Computed values

Fe8Sn2B3 in Pmmn | DFT (r2SCAN) | bulk modulus 152 GPa
trigonal NaMnCrF₆ in P321 | r²SCAN+U | shear modulus 22.3 GPa | Young's modulus 59.3 GPa | Poisson ratio 0.33 | density 3.49 g/cm³ | hydrostatic bulk modulus 57.0 GPa | universal anisotropy index 0.46 [measured: density 3.52 g/cm³ (single crystal)]
La2RhGa5 in Cmcm | DFT (r2SCAN) | interband ε2 (0.5 eV) 71 | interband ε2 (0.75 eV) 59 | interband ε2 (1 eV) 49 | interband ε2 (1.25 eV) 40 | interband ε2 (1.5 eV) 33 | interband ε2 (2 eV) 23
orthorhombic TlCaGaO₄ in Cmcm | DFT (r2SCAN) | electron mass (along c) 0.20 m_e | electron mass (along b) 0.31 m_e | electron mass (along a) 0.41 m_e
tetragonal ZrPd₆Zn in P4/mmm | DFT (r2SCAN) | electrons per atom (filled shells, Zr 4d) 2.8 | band centre from the Fermi level (filled shells, Zr 4d) -2.91 eV | electrons per atom (filled shells, Pd 4d) 9.3 | band centre from the Fermi level (filled shells, Pd 4d) -2.71 eV | electrons per atom (filled shells, Zn 3d) 10 | band centre from the Fermi level (filled shells, Zn 3d) -6.81 eV
tetragonal GaHfSbO₆ in P4₂nm | DFT (r2SCAN) | mean Bader basin volume (Ga) 7.1 Å³ | mean Bader basin volume (Hf) 9.8 Å³ | mean Bader basin volume (Sb) 8.9 Å³ | mean Bader basin volume (O) 12.8 Å³
rhombohedral K₃AuS₂ in R-3c | hybrid DFT (HSE06) | calculated least direct gap 3.65 eV | calculated band gap with spin-orbit coupling 3.51 eV | calculated least direct gap with spin-orbit coupling 3.56 eV
tetragonal Ti₆CoRh in I4/mmm | DFT (r2SCAN) | states at the Fermi level 1.00 per eV per atom
monoclinic BaLaF₅ in C2/c | DFT (r2SCAN) | electron mass (at 4° from c) 18 m_e
Tl3NpBr2F6 in P-3m1 | hybrid DFT (HSE06) | calculated least direct gap 1.14 eV
trigonal ordered Zr₀.₅Ti₀.₅As in P-3m1 | DFT (r2SCAN) | formation energy -1.18 eV per atom
monoclinic NiV₂O₆ in C2/m | hybrid DFT (HSE06) | sizes of the largest moments within atomic spheres (Ni) 1.71 μB
triclinic C₃₀H₂₆MnN₄O₄S₂ in P-1 | r²SCAN+rVV10 | mean Bader charge (N) -1.41 e | mean Bader charge (H) 0.10 e | mean Bader charge (Mn) 1.59 e | mean Bader charge (C) 0.20 e | mean Bader charge (O) -1.22 e | mean Bader charge (S) 0.19 e
rhombohedral Sc₂Pd₄InSn in R-3m | DFT (r2SCAN) | absorption of a small sphere in water (400 to 700 nm) 21 μm²/μm³ | absorption of a small sphere in water (700 to 1350 nm) 6.2 μm²/μm³
CaY2ScBi4 in P2/m | r²SCAN+rVV10 | reflectance (450 nm) 40 % | reflectance (550 nm) 35 % | reflectance (633 nm) 38 % | reflectance (650 nm) 38 %
monoclinic Sr₃Pt₄Ge₂ in C2/m | DFT (r2SCAN) | colour CIELAB (L*) 74 | colour CIELAB (a*) 1 | colour CIELAB (b*) 2 | colour CIELAB (C*) 3